Si with an Al2O3 overlayer by r2SCAN (remark: a learned potential made the glass; this method failed its lab check) => ρ (insulator) 3.015 g cm⁻³, ε_inf (insulator) 2.713
BiInO4 (P2/c) by HSE06 with spin–orbit coupling => Seebeck coefficient S (undoped, DOS scattering, 900 K) -542 μV/K
monoclinic C8H4K2O4 (No. 14), conduction-band electrons by r2SCAN with spin–orbit coupling (remark: The electrons are so heavy that they may hop rather than move in bands, which the calculation assumes) => peak τ-scaled power factor σS²/τ at 300 K 4.0 ×10¹⁰ W/(m K² s)
orthorhombic O9 Pb3 Ti2 Zr1 (No. 25), Nb_Ti defect, in the growth limit that most favours this defect by r2SCAN with HSE06 band edges (remark: further charges may be stable) => E_form at the VBM (q = +1) -1.89 eV
monoclinic C7H5N (No. 7) by r2SCAN+rVV10 => mean atoms-in-molecules (AIM) charge on H 0.10 e
orthorhombic Fe1 Ge1 Sc1 (No. 62) by r2SCAN with spin–orbit coupling => MAE/V 0.028 MJ/m³, E_MAE 0.0084 meV per magnetic atom
orthorhombic Ag1 Au2 In1 Y3 Zn2 (No. 38) by r2SCAN => EFG V_zz (Au) 27.7 ×10²¹ V/m², asymmetry parameter η of the Au EFG tensor 0.22, unsigned quadrupole coupling constant (QCC) of Au 367 MHz, highest ν_NQR(Au) 185 MHz
trigonal Au1 Co8 Hf3 (No. 156), 197Au Mössbauer effect by r2SCAN => quadrupole splitting ΔE_Q of Au 0.00 mm/s, EFG V_zz (Au) -0.029 ×10²¹ V/m², asymmetry parameter η of the Au EFG tensor 0.00
monoclinic N1 O1 Se2 Tb3 (No. 12), S_N defect, in the growth limit that most favours this defect by r2SCAN with HSE06 band edges (remark: further charges may be stable) => E_form (E_F at midgap) -0.04 eV
ScMnZn4 (F-43m) by r2SCAN with spin–orbit coupling => orbital moment μ_L of Mn with magnetisation parallel to [1 −1 1] 0.010 μB, orbital moment μ_L of Mn with magnetisation parallel to [110] 0.012 μB
orthorhombic Cd2 O4 Si1 (No. 70) by r2SCAN => hole polaron effective mass 8.4 m_0
orthorhombic Mg1 Nb2 O6 (No. 60), Cl_O defect, Wyckoff position 8d at (0.08, 0.12, 0.59), chemical potential limit that minimizes the defect formation energy by r2SCAN with HSE06 band edges (remark: further charges may be stable) => E_form at the VBM (q = +1) -2.03 eV, E_form at the VBM (q = 0) 1.89 eV, E_form at the VBM (q = -1) 6.15 eV
tetragonal Ba1 Cu1 Ga2 Ir1 (No. 123), 193Ir Mössbauer effect by r2SCAN => quadrupole splitting ΔE_Q of Ir -0.84 mm/s, EFG V_zz (Ir) -5.42 ×10²¹ V/m², asymmetry parameter η of the Ir EFG tensor 0.00
monoclinic Au1 La4 Sn1 (No. 11) by r2SCAN => EFG V_zz (Au) 36.1 ×10²¹ V/m², asymmetry parameter η of the Au EFG tensor 0.28, unsigned quadrupole coupling constant (QCC) of Au 477 MHz, highest ν_NQR(Au) 242 MHz, asymmetry parameter η of the Sn EFG tensor 0.38
monoclinic Au1 Ni6 Zn5 (No. 10), 197Au Mössbauer effect by r2SCAN => quadrupole splitting ΔE_Q of Au -0.37 mm/s, EFG V_zz (Au) -3.37 ×10²¹ V/m², asymmetry parameter η of the Au EFG tensor 0.42
tetragonal Al2 Co3 Si1 (No. 123) by r2SCAN with spin–orbit coupling => orbital moment of Si for c-axis magnetisation -0.003 μB, m_orb(Si) for M ∥ a -0.002 μB
hexagonal C1 Si3 Sm5 (No. 193) by r2SCAN => formation energy from the elements -0.63 eV atom⁻¹
tetragonal Au1 Mg1 Zr2 (No. 99) by r2SCAN => EFG V_zz (Au) -7.37 ×10²¹ V/m², asymmetry parameter η of the Au EFG tensor 0.00
tetragonal Fe2 Sc1 Zr1 (No. 123) by r2SCAN => Curie temperature (Tc) 761 K, T_ord (mean field) 1230 K, Weiss temperature θ_W 1230 K, spin-wave bandwidth 904 meV, spin-wave stiffness coefficient 1010 meV Å², exchange stiffness 16 pJ/m
orthorhombic Au4 Pt1 (No. 65) by r2SCAN => EFG V_zz (Pt) -1.52 ×10²¹ V/m², asymmetry parameter η of the Pt EFG tensor 0.39
monoclinic Au2 Ba3 Bi2 (No. 12) by r2SCAN+rVV10 => EFG V_zz (Au) 37.2 ×10²¹ V/m², asymmetry parameter η of the Au EFG tensor 0.12, unsigned quadrupole coupling constant (QCC) of Au 492 MHz, highest ν_NQR(Au) 247 MHz
tetragonal Fe3 Ir1 O12 Sr4 (No. 83), 193Ir Mössbauer effect by r2SCAN => quadrupole splitting ΔE_Q of Ir -0.43 mm/s, EFG V_zz (Ir) -2.80 ×10²¹ V/m², asymmetry parameter η of the Ir EFG tensor 0.00
tetragonal Au1 Cu2 S4 Sb1 (No. 121) by HSE06 with spin–orbit coupling => intrinsic conductivity per unit relaxation time (σ/τ) at T = 300 K 0.0024 ×10¹⁸ per Ω m s, intrinsic conductivity per unit relaxation time (σ/τ) at T = 600 K 0.15 ×10¹⁸ per Ω m s, intrinsic conductivity per unit relaxation time (σ/τ) at T = 900 K 0.74 ×10¹⁸ per Ω m s
orthorhombic Al1 Pt1 Tm1 (No. 62) by r2SCAN => EFG V_zz (Pt) 33.4 ×10²¹ V/m², asymmetry parameter η of the Pt EFG tensor 0.54
monoclinic Cu1 F2 O2 (No. 12) by r2SCAN+rVV10 => hole eff. mass (in-plane) 8.3 m_0, density of states effective mass of holes 11 m_0, valence-band effective DOS at 300 K 9.7e+20 per cm³, energy separation to the next valence band of the same spin 0.10 eV, energy distance to the opposite-spin VBM 0.02 eV
tetragonal Co1 Pt2 (No. 141) by r2SCAN with spin–orbit coupling => orbital moment μ_L of Co with magnetisation parallel to [110] 0.065 μB
monoclinic Cr1 O8 Re2 (No. 12) by r2SCAN+U+rVV10 shifted to the HSE06 gap => RI at 589 nm 1.69
Fe2VGa (P4/mmm) by r2SCAN => T_N 754 K, T_ord (mean field) 1050 K, Weiss temperature θ_W 797 K, spin-wave bandwidth 538 meV, spin-wave velocity v_sw (maximum) 29 km/s
tetragonal Al2 Ir2 Mn2 Ta1 Ti1 (No. 115) by r2SCAN => asymmetry parameter η of the Ta EFG tensor 0.65
BaNiAuP (P4/nmm), 197Au Mössbauer spectrum by r2SCAN => quadrupole splitting ΔE_Q of Au 4.50 mm/s, EFG V_zz (Au) 42.4 ×10²¹ V/m², asymmetry parameter η of the Au EFG tensor 0.00
hexagonal Mn1 P1 Ta1 (No. 189) by r2SCAN => Weiss temperature θ_W -874 K
sulvanite-type Cu3VTe4, I_Te defect, in the growth limit that most favours this defect by r2SCAN+rVV10 with HSE06 band edges (remark: further charges may be stable) => E_form at the VBM (q = -1) 2.06 eV